First-principles data

HSE06 on r2SCAN geometries gives an O atom (bonded to 3 In and 1 Zn at 1.98 to 2.12 Å) in amorphous oxide of In and Zn in the atomic ratio 2:1 (defect-free, quenched sample 1) (remark: such values missed their lab check; a learned potential made the glass) a ¹⁷O quadrupole coupling constant (C_Q) of -1.59 MHz. HSE06 on r2SCAN geometries gives an O atom (bonded to 3 In; 3.27 Å from the defect) at interstitial H (charge -1; as H on metal; nearest metals Zn at 1.6 Å, Ga at 2.0 Å, Zn at 3.0 Å, Zn at 3.1 Å and In at 3.2 Å) in amorphous InGaZnO4 of low density (5.53 g/cm³) (remark: such values missed their lab check; a learned potential made the glass; usually not the lowest form at this charge) a ¹⁷O quadrupole coupling constant (C_Q) of 4.06 MHz. HSE06 on r2SCAN geometries gives an O atom (bonded to 3 In; 2.70 Å from the defect) at interstitial H (charge -1; as a hydroxyl; nearest metals Ga at 2.4 Å, Ga at 2.7 Å, In at 2.7 Å, Ga at 2.8 Å and Ga at 3.1 Å) in amorphous 2:1:1 indium-gallium-zinc oxide (remark: such values missed their lab check; a learned potential made the glass; the structure isn't a minimum in HSE06; it may ionize in a larger cell; metals trap two of the electrons, and in HSE06 such forms are almost never as stable as charge +1) a ¹⁷O quadrupole coupling constant (C_Q) of 3.90 MHz. r2SCAN with semicore states predicts that an O atom (bonded to 1 In and 2 Ga at 1.84 to 2.07 Å) in amorphous oxide of In and Ga in the atomic ratio 2:1 (defect-free, quenched sample 1) (remark: such values missed their lab check; a learned potential made the glass) has a ¹⁷O quadrupole coupling constant (C_Q) of 5.26 MHz. HSE06 on r2SCAN geometries gives an O atom (bonded to 3 In and 1 Ga; 3.71 Å from the defect) at interstitial H (charge -1; as a hydroxyl; nearest metals Ga at 2.4 Å, Ga at 2.6 Å, Zn at 2.6 Å, In at 2.7 Å and In at 2.8 Å) in amorphous 5:1:3 indium-gallium-zinc oxide (remark: such values missed their lab check; a learned potential made the glass; it may ionize in a larger cell; metals trap two of the electrons, and in HSE06 such forms are almost never as stable as charge +1; includes a lasting rearrangement of the glass) a ¹⁷O quadrupole coupling constant (C_Q) of 2.42 MHz. HSE06 on r2SCAN geometries gives an O atom (bonded to 2 Ga and 1 Zn; 3.19 Å from the defect) at an O vacancy holding one H (charge -1; as H on metal; the missing O was bonded to 2 Ga and 1 Zn; nearest metals Ga at 1.2 Å, Ga at 1.8 Å, Zn at 2.5 Å, Ga at 3.3 Å and Ga at 3.3 Å) in amorphous oxide of Ga and Zn in the atomic ratio 5:1 (remark: such values missed their lab check; a learned potential made the glass; metals trap two of the electrons, and in HSE06 such forms are almost never as stable as charge +1) a ¹⁷O quadrupole coupling constant (C_Q) of 5.69 MHz. HSE06 on r2SCAN geometries predicts that an O atom (bonded to 4 In; 3.61 Å from the defect) at an O vacancy (charge +2; the missing O was bonded to 4 In; nearest metals In at 2.0 Å, In at 2.2 Å, In at 2.3 Å, In at 3.0 Å and Ga at 3.2 Å) in amorphous In-Ga oxide (In:Ga = 3:1) (remark: such values missed their lab check; a learned potential made the glass) has a ¹⁷O quadrupole coupling constant (C_Q) of 1.76 MHz. LAK on r2SCAN geometries gives an O atom (bonded to 1 In, 1 Ga and 1 Zn; to 2 In, 1 Ga and 1 Zn without the defect; 2.78 Å from the defect) at an O vacancy (charge +2; the missing O was bonded to 1 In, 1 Ga and 1 Zn; nearest metals Zn at 2.1 Å, Ga at 2.7 Å, In at 2.9 Å, Zn at 3.4 Å and Ga at 3.5 Å) in amorphous 1:2:1 indium-gallium-zinc oxide (remark: such values missed their lab check; a learned potential made the glass; includes a lasting rearrangement of the glass) a ¹⁷O quadrupole coupling constant (C_Q) of -2.61 MHz.